{"compound": "pristine W(110)", "system": "reaction Mo(NMe2)4 → C8H23MoN4* + H* (by C-H scission; Mo(NMe2)4 = tetrakis(dimethylamido)molybdenum) at a full inhibitor layer of butanethiol (bound by BuSH → C4H9* + S* + ½ H2; 2.7 per nm²), in-plane cell area 1.48 nm², pressure of the gas 10 Pa", "method": "transition-state theory on r2SCAN+rVV10", "remark": "not checked against measurements; assumes that the H is carried off; with estimated vibrations", "log10 of net reaction events per site per second at 150 °C, disregarding competing reactions": -10.1, "log10 of net reaction events per site per second at 250 °C, disregarding competing reactions": -9.4, "log10 of net reaction events per site per second at 350 °C, disregarding competing reactions": -8.8}
{"compound": "c-Si", "system": "defect pair of Zn at a substitutional site and Zn at a substitutional site (Zn_Si–Zn_Si), charge +1, spin 1/2, about C2h symmetry, nucleus: Zn with 3 Si at 2.37 to 2.41 Å and 1 Zn at 2.77 Å, part of the defect, 2.37 Å from the atom with the most spin, mean of 2 alike", "method": "r2SCAN on HSE06 geometries", "remark": "probably depends on the cell's size; sensitive to the k-mesh", "quadrupole coupling constant of ⁶⁷Zn [MHz]": 49.3, "atomic spin population (Voronoi partitioning) [electrons]": 0.049}
{"compound": "CH3NCH2 on Co(0001)", "method": "rev-vdW-DF2", "minimum adsorbate–surface C–Co distance [Å]": 2.06, "minimum adsorbate–surface H–Co distance [Å]": 1.76, "minimum adsorbate–surface N–Co distance [Å]": 1.97, "length of the longest C-H bond within the adsorbed species [Å]": 1.16, "length of the longest C-N bond within the adsorbed species [Å]": 1.47}
{"compound": "ZnGaInO4", "space_group": "P2/m", "system": "oxygen–gallium divacancy (V_O–V_Ga), Ga and Zn ordered in rows, charge 0, spin 1/2, on the O site with 2 Ga and 2 Zn at a mean 1.99 Å, about C1 symmetry, nucleus: O with 2 Ga at 1.88 to 2.17 Å and 2 Zn at 1.99 to 2.00 Å, 2.55 Å from the atom with the most spin", "method": "r2SCAN on HSE06 geometries", "atomic spin population (Voronoi partitioning) [electrons]": 0.080}
{"compound": "HCN* → CN* + H* on Si-terminated TiSi(210) (b < c < a)", "method": "RPBE//rev-vdW-DF2", "intrinsic activation energy of the surface step, from the adsorbed reactant [eV]": 1.02, "transition-state energy relative to the gas-phase reactant [eV]": 0.08}
{"compound": "free-standing (001) slab of polar orthorhombic (Pca21) Hf0.5Zr0.5O2 with 6 cation layers", "system": "polar axis c, Hf and Zr in alternate planes, with 1 × (O replaced by N on the positive face and H⁺ added on the negative face) per 26 Å² cell", "method": "r2SCAN on r2SCAN+rVV10 geometries", "remark": "not checked against measurements; rough, as the bare film leaves this phase", "surface charge-pair formation energy E_f with respect to the clean film (per pair, NH3 in, H2O out, favorable if negative) [eV]": 2.721}
{"compound": "polar o-phase of HfO2 (Pca2₁)", "system": "(101) film under -3% biaxial strain, lowest of the unconstrained polarization-reversal paths found, 32 f.u. reversed", "method": "PBEsol", "remark": "not checked against measurements; the path passes a structure below both polar states; the saddle is unconfirmed; its saddle is one of uniform reversal", "ferroelectric switching barrier [meV per formula unit]": 28.3}
{"compound": "a-InGaZnO (In:Ga:Zn = 4:2:3)", "system": "In atom (bonded to 5 O; 3.97 Å from the defect) at an O vacancy holding one H (charge -1; as H on metal; the missing O was bonded to 3 In; nearest metals In at 1.7 Å, In at 2.1 Å, In at 2.3 Å, Ga at 3.0 Å and Zn at 3.1 Å)", "method": "HSE06 on r2SCAN geometries", "remark": "such values missed their lab check, which had only other elements; a learned potential made the glass; it may ionize in a larger cell; metals trap two of the electrons, and in HSE06 such forms are almost never as stable as charge +1", "¹¹⁵In nuclear quadrupole coupling constant (C_Q) [MHz]": -277}
{"compound": "2H-MoSe2", "system": "Ru interstitial (Ru_i)", "method": "HSE06", "remark": "a lower state may be missing; less sure for a partly filled d or f shell; this method missed its lab check", "(-/0) CTL above the VBM [eV]": 0.96, "(-/0) CTL below the CBM [eV]": 0.45}
{"compound": "free-standing θ-Al2O3(001) slab (C2/m) with 6 cation layers", "system": "lattice allowed to relax in the film plane, areas evaluated as cut, nothing adsorbed, axes of the 11.8 × 2.9 × 5.6 Å cell", "method": "HSE06 on r2SCAN+rVV10 geometries", "remark": "not checked against measurements", "energy of the crystal that it was cut from relative to the bulk α (corundum, R-3c) phase [meV per cation]": 44.9}
{"compound": "tetragonal (P42/nmc) ZrO2 with Y on 12.5% of the cation sites and F on 6.25% of the anion sites", "system": "stress-free, one quasi-random Zr28Y4O60F4 cell", "method": "LDA", "remark": "not checked against measurements", "mean optical dielectric constant": 5.28}
{"compound": "chlorine substituting for oxygen in amorphous indium gallium zinc oxide (In:Ga:Zn = 2:2:1)", "system": "O site, first coordination shell in the undefected structure: 2 Ga (1.82, 1.86 Å) + 1 Zn (1.95 Å)", "method": "HSE06", "remark": "a learned potential made the glass; not checked against measurements; one site in one model; includes a lasting rearrangement of the glass", "(-/+) CTL below the CBM [eV]": -0.52}